First-principles data

crystal  space group  case  functional  remark  result
HfTiO4  C2/m, monoclinic  Ta_Hf center, 1 in 6  DFT (PBEsol)  doubtful  total spin magnetic moment of the cell 0.352 Bohr magnetons; highest spin moment of any atom 0.110 Bohr magnetons
Cd2Hg2SeTe3  R3m, rhombohedral  (11-20) slab, 11.6 Å film  r2SCAN meta-GGA  -  ionisation energy 5.36 eV
SnSi3O8  Cmmm, orthorhombic  Ge_Si center (site 2 of 2), 1 in 6  HSE06@PBE  -  calculated widest gap in the density of states around EF 4.983 eV; calculated E_gap (HOMO-LUMO) 4.983 eV
TiSi  -  (100)-oriented film, about 11 Å thick, with Zr for the outermost Ti  LDA+SOC  -  work function φ 3.70 eV
BaCoFeAs2  I-4m2  -  BLYP  -  calculated VBM–CBM gap 0.00 eV
K2MnS2  Ibam, orthorhombic  Ba_K center, 25% Ba  r2SCAN meta-GGA  -  total spin magnetic moment of the cell 9 Bohr magnetons; highest spin moment of any atom 3.961 Bohr magnetons
CrPS4  C2/m, monoclinic  nanosheet, 1 layer  rev-vdW-DF2  -  average nearest-neighbor distance 2.114 Å; separation of the outermost nuclei along the surface normal 3.678 Å; length of lattice vector a 7.207 Å; cell length b 10.85 Å
GeSiO4  Cmmm  (100) surface, 9.2 Å film  PW91  -  ionisation energy 7.86 eV
cubic GaN  -  C_N center, 1 in 16  MACE-MPA-0+D3(BJ) (machine-learned potential)  -  ΔE_sub 2.78 eV
CdZnS2  P3m1, trigonal  (11-20) slab, 8.0 Å film  DFT (PBEsol)  -  ionisation energy 6.16 eV
theta-Al2Cu  -  Ga_Al center, 1 in 16  DFT-LDA  doubtful: it includes the strain energy of another functional's geometry  ΔE_sub 0.19 eV
Pt3TeSe5  R3, rhombohedral  -  SevenNet-l3i5 (machine-learned potential)  doubtful: it includes the strain energy of another functional's geometry  formation energy -0.35 eV/atom
Ge3Sn  P-3m1  (10-10) surface, 3.6 Å film, hydrogen-capped  HSE06 hybrid DFT  -  calculated direct band gap 1.913 eV
In5PAs4  R3m, rhombohedral  -  SevenNet-l3i5 (machine-learned potential)  -  formation energy -0.23 eV/atom
GeIn2Te4  -  nanosheet  r2SCAN meta-GGA  -  work function φ 5.32 eV
MnFeTe2  P-3m1, trigonal  (11-20) slab, 6.2 Å film  DFT (PBE)  -  surface energy γ 0.65 J/m²
KBa4Sb3O  Fmmm, orthorhombic  Sr_Ba center, 1 in 16  DFT (PBE)  -  ΔE_sub 0.10 eV
HfGe2TiO8  I-4, tetragonal  -  r2SCAN meta-GGA  -  formation energy -2.63 eV/atom
Co3ZnF8  P2/m, monoclinic  -  DFT (PBE)  -  mean atomic volume 12.1 A^3/atom
LaB12  Fm-3m, cubic  (001) slab, 3.8 Å film  PBE+rVV10L  -  work function φ 4.95 eV
MoSi2-type FeAl2  I4/mmm  neutral C interstitial, 27-atom cell  DFT (PBEsol)  -  maximum host-atom displacement Δr_max 0.385 Å
Ge  Ia-3, cubic  (110) slab, 4.9 Å film, hydrogen-capped  DFT-LDA  -  EA 3.14 eV
SiGe5N8  Pm, monoclinic  Al_Ge center (site 5 of 5), 1 in 10  DFT (PBEsol)  doubtful: the moment doesn't fit the electron count, so bands are partly filled on this k-mesh  calculated widest gap in the density of states around EF 2.486 eV; calculated E_gap (HOMO-LUMO) 0.000 eV
Pt4SiGe3  Pm  Ag substituting for Pt (site 3 of 4), 25% Ag  WC  -  near-Fermi-level density of states (DOS, window half-width ≈ 0.4 eV) 0.330 states/eV per atom